Computed values

r²SCAN+rVV10 predicts that the reaction Ta-O + HBr → Ta-Br + H-O of one molecule with one Ta-O bond in Ta2O5 in the amorphous state (at one 1.9 Å bond picked as typical, with the attacked Ta bonded to 6 O, and the leaving O to 3 Ta at angles of 125° and 140° to the bond) (remark: a learned potential made the glass; other bonds change too; the molecule splits at another bond first; the attacked bond doesn't fully break) has a ZPE(products) − ZPE(free reactant molecule) − ZPE(empty glass) of 0.18 eV. DD-r²SCAN gives a N atom occupying an O lattice site (NO) in rutile germanium dioxide (net spin 0 μB at charge +5 and 1 μB at charge +4, in a metastable form at charge +4) (remark: it has rearranged away from the named sites; the same atoms are lower as another defect; an unsure charge correction; such values missed their lab check) a ΔE_rel at q = +5, initial geometry q = +4 of 1.60 eV, a Huang–Rhys factor in charge state +5, starting from the geometry of charge state +4 of 37, a ħΩ (charge +5, +5/+4 configuration coordinate) of 38 meV, a ħΩ (charge +4, +5/+4 configuration coordinate) of 42 meV and a FWHM at 0 K of the luminescence from hole capture by a centre of charge +4 of 0.66 eV.